Formula	Symmetry	System	Method	Remark	Isotropic part of the ¹⁷O hyperfine tensor [MHz]	Electron–nuclear dipolar coupling constant T for ¹⁷O (A∥ = A_iso + 2T) [MHz]	¹⁷O quadrupole coupling constant [MHz]	Voronoi atomic spin population ρ [electrons]
alpha-quartz SiO₂	-	(As_{Si}–Ge_{Si}) defect complex, charge 0, spin 1/2, about C1 symmetry, nucleus: O with 2 Si at 1.60 Å, 4.22 Å from the atom with the most spin	DD-PBE0 on HSE06 geometries	this charge is never the stable one	-6.20	-1.80	-5.15	0.010
indium gallium zinc oxide InGaZnO₄	No. 10	(Si_{Ga}–Zn_{Ga}) defect complex, Ga and Zn ordered in rows, charge +1, spin 1/2, about C1 symmetry, nucleus: O with 1 Zn at 1.97 Å and 3 In at 2.16 to 2.18 Å, 2.88 Å from the atom with the most spin	DD-PBE0 on HSE06 geometries	-	-4.28	-6.80	-0.43	0.036